With SevenNet-0 (machine-learned potential), we obtain for LuAlH4F2 [I4/mmm] a formation energy of -1.3 eV per atom.
With LDA, we obtain for Mo2VSe5Te [Cm] (remark: doubtful: it includes the strain energy of another functional's geometry) a formation energy of -0.6 eV per atom.
With r²SCAN+D3(BJ), we obtain for Hf2TaSe4Te2 [C2/m] a formation energy of -1.1 eV per atom.
Calculations on YTi2Co3 [#123] with r²SCAN+rVV10 yield a formation energy of -0.2 eV per atom.
With PET-OMat-S (machine-learned potential), we obtain for Y3AgPd2Si2Ge [#38] a formation energy of -0.8 eV per atom.
Calculations on Sr2MgBiP [Cmc21] with PET-OMat-S (machine-learned potential) yield a formation energy of -0.9 eV per atom.
Calculations on SnGeSSe3 [#156] with r²SCAN+D3(BJ) yield a formation energy of -0.3 eV per atom.
Calculations on ScGe2Sb3Te8 [#8] with r2SCAN (remark: doubtful: it includes the strain energy of another functional's geometry) yield a formation energy of -0.1 eV per atom.
Calculations on Cr2CoIrC [C2/m] with vdW-DF-C09 (remark: doubtful: it includes the strain energy of another functional's geometry) yield a formation energy of -0.1 eV per atom.
With SevenNet-0 (machine-learned potential), we obtain for Sc3Ru3Ge2Si [#189] a formation energy of -0.9 eV per atom.
Calculations on Cd2HgZn3Se6 [#156] with r2SCAN yield a formation energy of -0.7 eV per atom.
With PBEsol, we obtain for Sc6As2PSb3 [#12] a formation energy of -1.2 eV per atom.
With BLYP, we obtain for Sr4PbS5 [#87] (remark: doubtful: it includes the strain energy of another functional's geometry) a formation energy of -2.1 eV per atom.
With r2SCAN, we obtain for Ti2V2AlN3 [#194] a formation energy of -1.4 eV per atom.
Calculations on YNbO4 [P2/c] with r2SCAN yield a formation energy of -3.5 eV per atom.
Calculations on Ta11NbSe48I4 [#3] with PBEsol yield a formation energy of -0.6 eV per atom.
Calculations on ScZr4In5 [#123] with HSE06 (remark: doubtful: it includes the strain energy of another functional's geometry) yield a formation energy of -0.4 eV per atom.
Calculations on Ru5Ni2 [#166] with PBEsol yield a formation energy of 0.2 eV per atom.
With r²SCAN+SOC, we obtain for Zr4PtCu [#123] (remark: doubtful: it includes the strain energy of another functional's geometry) a formation energy of -0.4 eV per atom.
With GAM, we obtain for In4AsPSb2 [#82] a formation energy of -0.1 eV per atom.
Calculations on Pb8SeSTe6 [#2] with LDA yield a formation energy of -0.4 eV per atom.
Calculations on HfTi3P5 [#8] with r2SCAN yield a formation energy of -1.1 eV per atom.
Calculations on Sr2SnPbH12 [#148] with PBEsol yield a formation energy of 0.1 eV per atom.
With r2SCAN, we obtain for Ag2CdGeS4 [#33] a formation energy of -0.5 eV per atom.
With rev-vdW-DF2, we obtain for Ta8PdPt [#2] (remark: doubtful: it includes the strain energy of another functional's geometry) a formation energy of -0.2 eV per atom.
Calculations on Ba3Si2GeO9 [#166] with AM05 (remark: doubtful: it includes the strain energy of another functional's geometry) yield a formation energy of -2.5 eV per atom.
Calculations on KHgSe [C2/m] with PET-MAD-S 1.6+D3(BJ) (machine-learned potential) yield a formation energy of -0.8 eV per atom.
Calculations on Co2NiAu6Ga6 [#146] with PBEsol yield a formation energy of -0.1 eV per atom.
With r²SCAN+rVV10, we obtain for Ge6AsNO8F6 [#146] a formation energy of -1.5 eV per atom.
With r2SCAN, we obtain for Rb2CoF4 [#139] a formation energy of -2.7 eV per atom.
Calculations on Sc2Fe3Cu [P63/mmc] with MACE-MPA-0 (machine-learned potential) yield a formation energy of -0.2 eV per atom.
With r2SCAN, we obtain for FePt3Ni4 [#71] a formation energy of -0.2 eV per atom.